Formula & Symmetry & Theory & Direct absorption onset at α = 1 μm⁻¹ [eV] & Theoretical onset energy in excess of the band gap E$_{g}$ [eV] & Direct absorption onset at α = 10 μm⁻¹ [eV] & Direct optical absorption coefficient α at λ = 589 nm [per μm] & Ideal solar cell efficiency for a 0.5 μm thick absorber with direct absorption only [%] \\
\hline
KNpF$_{5}$ & #15 & r²SCAN shifted to the HSE06 gap & 5.30 & 1.20 & 7.96 & 0.00 & 0.0 \\